Ca₃TeO₆ (space group R-3, No. 148) by HSE06 -> calculated energy gap 5.45 eV
Na₂Cu₂MnS₄ (space group C2/m, No. 12) by HSE06 -> calculated energy gap 0.00 eV
KCa2AcSe4 (space group P2/m) by r2SCAN+rVV10 -> calculated energy gap 1.78 eV
VFe2Co (space group Fm-3m) by r²SCAN -> calculated energy gap 0.00 eV